First-principles data

## RhCoZnAl [F-43m], (110) surface, 4.1 Å film
LDA results
near-Fermi-level density of states (DOS, window half-width ≈ 0.2 eV): 1.445 states/eV per atom
spin polarization near EF: -66.71 %
maximum spin magnetic moment on a single atom: 1.074 μ_B

## Zn4SiGeSe8 [I-4]
r2SCAN results
directionally averaged hole effective mass (harmonic mean): 1.277 m_0
alloy formation enthalpy from the I-42d parent compounds Zn2SiSe4 and Zn2GeSe4: 0.976 meV per atom

## Pt8Sn (100) [I4/mmm], d_slab = 8.4 Å
HSE06 results
remark: doubtful: it includes the strain energy of another functional's geometry
surface energy σ: 1.99 J/m2

## YCu2Sb2S2O4 [I4/mmm], neutral vacant antimony site, supercell of 44 atoms
LDA results
near-Fermi-level density of states (DOS, window half-width ≈ 0.4 eV): 0.371 states/eV per atom

## lithium orthoniobate [P2/c], zinc at the lithium position (site 2 of 3), sublattice concentration 1/12
PBEsol+DMFT results
highest long-lived on-site d-electron moment in the paramagnetic (PM) phase: 0.847 μ_B
max. instantaneous d moment: 1.504 μ_B

## WFe2Al [P4/mmm], (110) surface, 4.0 Å film
BLYP results
remark: doubtful: it includes the strain energy of another functional's geometry
surface energy σ: 1.76 J/m2

## Ag2ZnSiO4 [Pc], nickel at the silicon position, sublattice concentration 1/4
PBEsol results
total spin magnetic moment of the cell: 4 μ_B
maximum spin magnetic moment on a single atom: 1.816 μ_B

## InSbSe3, neutral vacant selenium site (next to 1 In and 2 Sb) in a sheet, supercell of 20 atoms
mBEEF results
VBM depth below vacuum: 5.15 eV